Simulation summary

crystal  system  method  remark  core-level O 1s binding energy (from the vacuum level of the adsorbate-free surface, calibrated to one measured line) [eV]  core-level O 1s binding-energy shift (relative to the substrate's own line) [eV]
α-cristobalite SiO2(101) with 4.9 single silanols per nm²  surface O atom (bonded to H and Si, and to Hf of the adsorbate; 0.2 Å below the adsorbate-free surface's top heavy atom) beside the adsorbed product of the step Al-O-H* + HfCl4 → Al-O-HfCl3* + HCl (earlier: AlMe3 monomer binds at O-H and loses Me as CH4, then H2O replaces the grafted group's Me with OH, releasing CH4 (twice)), coverage 0.61 per nm²  PBEsol ΔSCF on r²SCAN+rVV10 geometries  its lab check passed, but had no case like this; the product may have lower forms  539.45  1.51